spinel CdGa2O4 [Fd-3m], neutral Cd-on-Ga antisite, 28-atom cell, from the pure elements | r²SCAN+rVV10 (remark: doubtful: it includes the strain energy of another functional's geometry) | formation energy 4.10 eV
ZrTe2 (zirconium telluride) [#164], Vac_Te^0, 27-atom cell, Zr-rich growth conditions | PBE+D3(BJ) | formation energy 1.53 eV
HfZr2TiO8 [Pm], neutral Zr vacancy (site 1 of 2), 24-atom cell, from the pure elements | MACE-MPA-0+D3(BJ) (machine-learned potential) | formation energy 13.70 eV
Hf6C5 (hafnium carbide) [#12], H_i^0, 33-atom cell, C-rich growth conditions | r2SCAN meta-GGA | formation energy -0.70 eV
InAlAsSb [R3m], neutral Al vacancy, 28-atom cell, from the pure elements | revTPSS (remark: doubtful: it includes the strain energy of another functional's geometry) | formation energy 0.96 eV
ZrMoN2 (zirconium molybdenum nitride) [#174], Vac_Mo^0 (site 2 of 3), 36-atom supercell, referenced to the pure elements | PET-OMat-S (machine-learned potential) | formation energy 2.51 eV
HfGeSi4N8 [#82], Li_i^0, 28-atom supercell, referenced to the pure elements | SevenNet-0+D3(BJ) (machine-learned potential) | formation energy 0.60 eV
In3NAs2 [#156], In_i^0, 24-atom supercell, referenced to the pure elements | DFT (PBEsol) | formation energy 1.18 eV
Ti2NbTa2C5 (titanium niobium tantalum carbide) [#8], Vac_Ti^0 (site 2 of 2), 30-atom supercell, referenced to the pure elements | DFT (PBEsol) (remark: doubtful: it includes the strain energy of another functional's geometry) | formation energy 6.59 eV
trigonal Se [#154], Li_i^0, 27-atom supercell, referenced to the pure elements | PBE+D3 (remark: doubtful: it includes the strain energy of another functional's geometry) | formation energy -0.67 eV
Zn2GeO4 [I-42d], neutral Ge vacancy, 28-atom cell, from the pure elements | DFT (PBEsol) | formation energy 11.21 eV
HfTi2GeO8 [#35], Vac_Ti^0 (site 2 of 2), 24-atom supercell, referenced to the pure elements | DFT (PBEsol) (remark: doubtful) | formation energy 15.07 eV